First-principles data

## MgPdRhSb (#216)
r2SCAN results
formation energy from the elements: -0.52 eV per atom

## La₃Pt₈Sn (#160)
r2SCAN results
formation energy from the elements: -1.00 eV per atom

## BaNi₂S₃ (#92)
r2SCAN results
formation energy from the elements: -1.10 eV per atom

## C20H34N2NiO10 (P-1)
r2SCAN+rVV10 results
formation energy from the elements: -0.41 eV per atom